Computed values

With DFT-r2SCAN, we obtain for the H-O interstitial pair in Cu (space group Fm-3m, No. 225) (108-site supercell, pair separation 3.60 Å, 1 common host neighbor, H coordinated by 6 Cu and O by 6 Cu) a relaxation volume difference ΔΩ_rel (pair minus sum of isolated defects) of -0.2 Å3, a maximum displacement d_max of the host atoms of 0.20 Å, a Bader charge on H of -0.26 e, a nearest H–Cu separation of 1.67 Å, a Bader charge on O of -1.14 e and a nearest O–Cu separation of 1.93 Å.